1. YV2Ir2 (I4/mmm): DFT-r2SCAN per-atom electron population of the occupied Y(4d) states 2.0, occupied Y 4d band centre relative to EF -2.53 eV, per-atom electron population of the occupied V(3d) states 3.9, occupied V 3d band centre relative to EF -2.42 eV, per-atom electron population of the occupied Ir(5d) states 7.9, occupied Ir 5d band centre relative to EF -3.80 eV
2. C26H20B2F8N8Pd (P-1): r²SCAN+rVV10 per-atom electron population of the occupied N(2p) states 3.1, DOS-weighted average of E − E_VBM over occupied N 2p states -5.30 eV, per-atom electron population of the occupied H(1s) states 0.7, DOS-weighted average of E − E_VBM over occupied H 1s states -5.77 eV, per-atom electron population of the occupied F(2p) states 5.6, DOS-weighted average of E − E_VBM over occupied F 2p states -3.95 eV
3. YCrTeO6 (P-31c): r²SCAN+U per-atom electron population of the occupied Te(5p) states 1.2, DOS-weighted average of E − E_VBM over occupied Te 5p states -6.15 eV, per-atom electron population of the occupied O(2p) states 5.0, DOS-weighted average of E − E_VBM over occupied O 2p states -3.24 eV
4. Zn2GeF6 (P-31m): DFT-r2SCAN per-atom electron population of the occupied F(2p) states 5.7, DOS-weighted average of E − E_VBM over occupied F 2p states -4.14 eV
5. YAgGa (P-6m2): DFT-r2SCAN per-atom electron population of the occupied Y(4d) states 2.0, occupied Y 4d band centre relative to EF -2.33 eV, per-atom electron population of the occupied Ag(4d) states 9.7, occupied Ag 4d band centre relative to EF -5.38 eV, per-atom electron population of the occupied Ga(4s) states 1.2, occupied Ga 4s band centre relative to EF -6.51 eV
6. Fe3RhIr12 (P4/mmm): DFT-r2SCAN per-atom electron population of the occupied Fe(3d) states 6.5, occupied Fe 3d band centre relative to EF -3.54 eV, per-atom electron population of the occupied Rh(4d) states 8.1, occupied Rh 4d band centre relative to EF -3.69 eV, per-atom electron population of the occupied Ir(5d) states 7.9, occupied Ir 5d band centre relative to EF -3.58 eV
7. Y2NiB4O10 (P21/c): r²SCAN+U per-atom electron population of the occupied Y(4d) states 1.1, DOS-weighted average of E − E_VBM over occupied Y 4d states -3.38 eV, per-atom electron population of the occupied Ni(3d) states 8.2, DOS-weighted average of E − E_VBM over occupied Ni 3d states -2.61 eV, per-atom electron population of the occupied B(2p) states 1.0, DOS-weighted average of E − E_VBM over occupied B 2p states -5.81 eV
8. YAl4 (Imma): DFT-r2SCAN per-atom electron population of the occupied Y(4d) states 2.5, occupied Y 4d band centre relative to EF -2.45 eV, per-atom electron population of the occupied Al(3p) states 2.1, occupied Al 3p band centre relative to EF -3.62 eV
9. Fe3Pd4Cu2 (C2/m): DFT-r2SCAN per-atom electron population of the occupied Fe(3d) states 6.5, occupied Fe 3d band centre relative to EF -3.49 eV, per-atom electron population of the occupied Pd(4d) states 9.4, occupied Pd 4d band centre relative to EF -3.36 eV, per-atom electron population of the occupied Cu(3d) states 9.8, occupied Cu 3d band centre relative to EF -2.92 eV
10. K2AgRhF6 (Fm-3m): DFT-r2SCAN per-atom electron population of the occupied F(2p) states 5.7, DOS-weighted average of E − E_VBM over occupied F 2p states -4.38 eV
11. Hf2Rh2Sn (P4/mbm): DFT-r2SCAN per-atom electron population of the occupied Hf(5d) states 2.9, occupied Hf 5d band centre relative to EF -2.86 eV, per-atom electron population of the occupied Rh(4d) states 8.3, occupied Rh 4d band centre relative to EF -2.99 eV, per-atom electron population of the occupied Sn(5s) states 1.3, occupied Sn 5s band centre relative to EF -7.97 eV
12. Ti12In3Sn (Pmmm): DFT-r2SCAN per-atom electron population of the occupied Sn(5s) states 1.4, occupied Sn 5s band centre relative to EF -8.25 eV, per-atom electron population of the occupied Sn(5p) states 3.4, occupied Sn 5p band centre relative to EF -3.00 eV